Simulation summary

At the HSE06 ΔSCF on r²SCAN geometries level, an O atom (neighbours Zn at 1.94 Å (which has 4 O), In at 2.05 Å (4 O), In at 2.10 Å (5 O); 3.28 Å from the defect) at an O vacancy holding one H (charge +1; as H on metal; the missing O was bonded to 1 In and 2 Zn; nearest metals Zn at 1.9 Å, In at 1.9 Å, Zn at 2.4 Å, In at 3.4 Å and In at 3.5 Å) in amorphous In-Zn mixed oxide with a molar In-to-Zn ratio of 2:1 (remark: not checked against measurements; a learned potential made the glass; without the cell's charged background, about 0.2 eV higher per unit of positive charge) shows an O 1s core-level shift (CLS) from the mean O binding energy in the pristine film of -0.17 eV. According to LAK ΔSCF on r²SCAN geometries, an O atom (of a hydroxyl; neighbours Ga at 1.85 Å (which has 4 O), Ga at 2.10 Å (5 O), In at 2.37 Å (5 O); H at 1.014 Å; 1.01 Å from the defect) at interstitial H (charge -1; as a hydroxyl; nearest metals Ga at 2.2 Å, Ga at 2.7 Å, Ga at 2.7 Å, Ga at 2.8 Å and In at 3.0 Å) in a-In–Ga–Zn–O with cation ratio In:Ga:Zn = 1:4:1 (remark: a learned potential made the glass; metals trap two of the electrons, and in HSE06 such forms are almost never as stable as charge +1; includes a lasting rearrangement of the glass; without the cell's charged background, about 0.2 eV higher per unit of positive charge) has an O 1s core-level shift (CLS) from the mean O binding energy in the pristine film of 0.60 eV. At the r²SCAN ΔSCF on r²SCAN+rVV10 geometries level, an O atom (in C6H17HfN2O; bonded to H and Hf, and to La of the surface; accepting an H bond from O) of the adsorbed product of the step O-Hf(NEtMe)3* + H2O → O-Hf(NEtMe)2(OH)* + HNEtMe (earlier: Hf(NEtMe)4 binds at O-H and loses NEtMe as HNEtMe) on hydroxylated h-La₂O₃(0001) with 10.0 OH nm⁻² (surface coverage 0.83 nm⁻²) (remark: its lab check passed, but had no case like this; one of several forms of this termination; the surface is metastable, as it has a lower form; the substrate's O line converged slowly; the product may have lower forms; a little less sure, as it converged slowly) shows an O 1s BE shift from the substrate signal of 2.81 eV and a core-hole screening contribution to the O 1s BE shift relative to the substrate signal of 1.51 eV. At the r²SCAN ΔSCF level, Hf incorporated on the Al sublattice paired with a La monovacancy (Hf_Al–V_La) in rhombohedral AlLaO₃ (charge -2, atom: O with 2 Al at 1.87 to 1.88 Å and 3 La at 2.59 to 2.66 Å, 2.7 Å from the defect) (remark: such values missed their lab check) shows an O 1s XPS chemical shift relative to the defect-free host of -0.51 eV, an O 1s BE shift due to initial-state effects, relative to the perfect lattice of -0.59 eV and a core-hole screening component of the oxygen 1s XPS chemical shift vs. the defect-free crystal of 0.08 eV. At the HSE06 ΔSCF level, an O atom (bonded to 4 La at 2.37 to 2.52 Å; 2.7 Å from the defect's centre; 3.1 Å into the amorphous La2O3 from the interface) at an O vacancy (charge +1; spin moment 1 μB; 3.5 Å into the amorphous La2O3 from the interface) in a stack of all-amorphous La₂O₃-on-HfO₂ stack (remark: atoms' shifts narrowly missed their lab check; one small model of the interface; the mean of any spin-split line) shows an O 1s BE shift vs. the same atom without the defect of 0.06 eV. According to HSE06 ΔSCF on r²SCAN geometries, an O atom (neighbours Ga at 1.81 Å (which has 4 O), Zn at 1.92 Å (4 O), Zn at 1.97 Å (4 O)) in a-In–Ga–Zn–O with cation ratio In:Ga:Zn = 1:3:6 (undefected host, quenched structure no. 8) (remark: not checked against measurements; a learned potential made the glass) has an O 1s core-level shift (CLS) from the mean O binding energy in the pristine film of -0.14 eV. At the r²SCAN ΔSCF level, an O atom (neighbours Ga at 1.86 Å (which has 4 O), In at 2.03 Å (4 O), Zn at 2.07 Å (4 O); 2.88 Å from the defect) at an O vacancy (charge +2; the missing O was bonded to 4 In; nearest metals In at 2.2 Å, In at 2.5 Å, In at 2.6 Å, In at 2.7 Å and In at 3.1 Å) in amorphous In-Ga-Zn oxide (In:Ga:Zn = 3:1:1) (remark: not checked against measurements; a learned potential made the glass; without the cell's charged background, about 0.2 eV higher per unit of positive charge) shows an O 1s core-level shift (CLS) from the mean O binding energy in the pristine film of 0.73 eV. According to PBEsol ΔSCF on HSE06 geometries, an O atom (bonded to 2 Ga at 1.83 to 1.87 Å and 1 Zn at 2.04 Å; 2.1 Å from the defect's centre; 2.2 Å into the amorphous InGaZnO4 from the interface) at an O vacancy (charge +2; 3.9 Å into the amorphous InGaZnO4 from the interface) in a stack of all-amorphous Al₂O₃-on-InGaZnO₄ stack (remark: atoms' shifts narrowly missed their lab check; one small model of the interface; includes a wider rearrangement of the stack; an unsure alignment) has an O 1s BE shift vs. the same atom without the defect of 0.82 eV, an initial-state term of ΔE_B(O 1s) relative to the same atom in the defect-free model of 0.80 eV and a core-hole screening contribution to the O 1s shift with respect to the same atom in the absence of the defect of 0.02 eV. At the HSE06 ΔSCF on r²SCAN geometries level, an O atom (neighbours Ga at 1.81 Å (which has 4 O), Zn at 2.01 Å (4 O), Zn at 2.09 Å (4 O), Zn at 2.13 Å (5 O)) in a-In–Ga–Zn–O with cation ratio In:Ga:Zn = 2:1:3 (undefected host, quenched structure no. 5) (remark: not checked against measurements; a learned potential made the glass) shows an O 1s core-level shift (CLS) from the mean O binding energy in the pristine film of 0.17 eV. According to PBEsol ΔSCF on r²SCAN geometries, Sn on Hf's site next to Ti on Hf's site in monoclinic HfO2 (P21/c) (charge 0, atom: O with 1 Sn at 2.02 Å, 1 Hf at 2.04 Å and 1 Ti at 2.05 Å, 2.0 Å from the defect) (remark: such values missed their lab check) has an O 1s BE shift referenced to the same crystallographic site in the pristine host of 0.04 eV and a ΔE_B(O 1s) relative to the perfect-crystal O site average of -0.20 eV. According to r²SCAN ΔSCF on r²SCAN+rVV10 geometries, an O atom (bonded to C; accepting an H bond from O) of intact adsorbed CoCp(CO)2 on hydroxylated (1̄11) face of monoclinic-phase ZrO₂ bearing 4.5 bridging OH groups per square nanometer (surface coverage 0.75 nm⁻²) (remark: not checked against measurements) has a core-level O 1s binding-energy shift (relative to O bonded to C in gaseous CoCp(CO)2) of -0.40 eV, an initial-state part of the O 1s shift (relative to O bonded to C in gaseous CoCp(CO)2) of 0.74 eV and a final-state (screening) part of the O 1s shift (relative to O bonded to C in gaseous CoCp(CO)2) of -1.14 eV. At the HSE06 ΔSCF on r²SCAN+rVV10 geometries level, an O atom (bonded to C, and to Ge of the surface; accepting an H bond from O) of intact adsorbed hexafluoroacetylacetone (enol) on adsorbate-free Ge(100) with buckled Ge-Ge dimers in a p(2×2) arrangement (surface coverage 0.78 nm⁻²) (remark: not checked against measurements) shows an O 1s chemical shift relative to O bonded to C in gas-phase Hhfac of -2.44 eV. At the r²SCAN ΔSCF on r²SCAN+rVV10 geometries level, an O atom (bonded to H and O) of intact adsorbed H2O2 on bare Co(0001) surface (surface coverage 1.19 nm⁻²) (remark: not checked against measurements; at best metastable, as a reacted form is lower) shows an O 1s CLS (ref. O bonded to H and O in gaseous H₂O₂, work function of the adsorbate-free surface added) of -4.28 eV, an initial-state part of the O 1s shift (relative to O bonded to H and O in gaseous H2O2, after adding the adsorbate-free surface's work function) of 0.76 eV and a final-state (screening) part of the O 1s shift (relative to O bonded to H and O in gaseous H2O2, after adding the adsorbate-free surface's work function) of -5.04 eV. At the r²SCAN ΔSCF on HSE06 geometries level, an O atom (bonded to 4 Zr at 2.11 to 2.36 Å; 2.2 Å from the defect's centre; 5.9 Å into the amorphous ZrO2 from the interface) at an O vacancy (charge +1; spin moment 1 μB; 5.6 Å into the amorphous ZrO2 from the interface) in a stack of all-amorphous ZrO₂-on-Al₂O₃ stack (remark: atoms' shifts narrowly missed their lab check; one small model of the interface; the mean of any spin-split line; includes a wider rearrangement of the stack) shows an O 1s BE shift vs. the same atom without the defect of 0.11 eV. At the HSE06 ΔSCF on r²SCAN+rVV10 geometries level, an O atom (in C4H13HfO4; bonded to H, C and Hf) of reacted Hf(OMe)4 (turned into C4H13HfO4 (with H from the slab, on O)) on amorphous SiO₂ slab with 2.1 –OSiMe3/nm² and 2.1 OH/nm² on its surface (surface coverage 0.69 nm⁻²) (remark: not checked against measurements; one small patch, and a learned potential made the glass; the surface is metastable, as it has a lower form; other products may be lower) shows an O 1s BE shift (ref. O bound to C and Hf in Hf(OMe)4 vapor) of 1.59 eV. According to r²SCAN ΔSCF on HSE06 geometries, an O atom (bonded to 1 Ga at 1.82 Å, 1 Zn at 1.98 Å and 1 In at 2.08 Å; 1.6 Å from the defect's centre; 3.0 Å into the amorphous InGa3Zn2O8 from the interface) at interstitial H (charge +1; 1.6 Å into the amorphous InGa3Zn2O8 from the interface) in a stack of all-amorphous Al₂O₃-on-InGa₃Zn₂O₈ stack (remark: atoms' shifts narrowly missed their lab check; one small model of the interface) has an O 1s BE shift vs. the same atom without the defect of 0.55 eV.